Simulation summary

## Li3Ag3In2 (space group R3m)
r2SCAN results
V/N: 17.6 A^3/atom